Computed values

Mg2PBr (R3m), (11-20) surface, 4.2 Å film; PBE0@PBE; theoretical lowest direct bandgap: 3.569 eV